DFT results

| crystal | case | theory | remark | d_min(Zn–S) [Å] | longest Zn-S bond distance [Å] | surface–adsorbate Zn–Br bond length [Å] |
|---|---|---|---|---|---|---|
| zinc-blende ZnS(110) with one H2S per top-layer Zn, one third dissociated to SH + H | surface Zn atom (bonded to 3 S, and to Br of the adsorbate; 2.0 Å below the adsorbate-free surface's top heavy atom) beside reacted HBr (split into Br (on Zn) and H (on S)), 0.82 nm⁻² coverage | r2SCAN+rVV10 | the surface is metastable, as it has a lower form; other products may be lower | 2.32 | 2.35 | 2.44 |